When tetragonal TaIr2Ga in I4/mmm is calculated with HSE12s, the D(E) averaged from about 0.2 eV below to about 0.2 eV above E_F is 0.085 states/eV per atom. When tetragonal Mg6RhAg in I4/mmm is calculated with BLYP, the D(E) averaged from about 0.2 eV below to about 0.2 eV above E_F is 0.347 states/eV per atom. We ran r2SCAN+SOC on monoclinic Nb2TaVC2 in Cm and found that its D(E) averaged from about 0.2 eV below to about 0.2 eV above E_F is 0.315 states/eV per atom. We ran DFT (PBEsol) on cubic Rh3Ir in Pm-3m (-3% [001] uniaxial strain) and found that its D(E) averaged from about 0.2 eV below to about 0.2 eV above E_F is 1.222 states/eV per atom, its average electron speed at the Fermi level is 5.193 10⁵ m/s, its total energy per atom referenced to zero strain is 15.08 meV atom⁻¹ and its uniaxial stress (+ tensile, − compressive) is -11.65 GPa. When monoclinic AgAuS2 in C2/m (+2% [100] uniaxial strain) is calculated with DFT (r2SCAN), the D(E) averaged from about 0.2 eV below to about 0.2 eV above E_F is 0.083 states/eV per atom. When Hf3Te2 in I4/mmm (+1.5% biaxial strain in the (001) plane) is calculated with optB88-vdW, the D(E) averaged from about 0.2 eV below to about 0.2 eV above E_F is 0.589 states/eV per atom, the total energy per atom referenced to zero strain is 7.115 meV atom⁻¹ and the mean in-plane stress σ_∥ (positive = tensile) is 2.910 GPa. When trigonal CaYNi2As2 in P-3m1 is calculated with DFT (LDA), the D(E) averaged from about 0.2 eV below to about 0.2 eV above E_F is 0.442 states/eV per atom. We ran DFT (LDA) on cubic Zr6AuAg in Pm-3 and found that its D(E) averaged from about 0.2 eV below to about 0.2 eV above E_F is 1.208 states/eV per atom. When cubic Pd2AgZn in Fm-3m is calculated with r2SCAN+rVV10, the D(E) averaged from about 0.2 eV below to about 0.2 eV above E_F is 0.186 states/eV per atom and the average electron speed at the Fermi level is 9.666 10⁵ m/s. When orthorhombic Ti2AgAl3 in Cmmm is calculated with DFT (PBEsol), the D(E) averaged from about 0.2 eV below to about 0.2 eV above E_F is 0.535 states/eV per atom, the arithmetic mean of the Voigt and Reuss shear moduli is 67.90 GPa, the E_VRH is 171.2 GPa, the orientationally averaged unscreened plasma frequency is 3.571 eV, the orientationally averaged ρλ figure of merit is 16.75 10⁻¹⁶ Ω m² and the Hill-averaged Poisson ratio is 0.260. When orthorhombic WMoPt2 in Cmmm is calculated with DFT (PBEsol), the D(E) averaged from about 0.2 eV below to about 0.2 eV above E_F is 0.794 states/eV per atom, the average electron speed at the Fermi level is 3.885 10⁵ m/s, the arithmetic mean of the Voigt and Reuss shear moduli is 161.8 GPa, the E_VRH is 414.4 GPa, the orientationally averaged unscreened plasma frequency is 5.914 eV and the orientationally averaged ρλ figure of merit is 7.912 10⁻¹⁶ Ω m². When PdAgAl2 in P4/mmm is calculated with DFT (PBEsol), the D(E) averaged from about 0.2 eV below to about 0.2 eV above E_F is 0.215 states/eV per atom, the average electron speed at the Fermi level is 11.46 10⁵ m/s, the arithmetic mean of the Voigt and Reuss shear moduli is 41.57 GPa, the E_VRH is 113.1 GPa, the single-crystal elastic constant C11 is 174.1 GPa and the single-crystal elastic constant C12 is 116.5 GPa.